r²SCAN run on Ti₅Si₃ [#193], migration of the Ge interstitial finished: μ(Ge) at the transition state = 0 Bohr magnetons, relaxation volume at the saddle point = 19.0 Å³, minimum Ge-Ti distance at the transition state = 2.33 angstrom, minimum Ge-Si distance at the transition state = 2.94 angstrom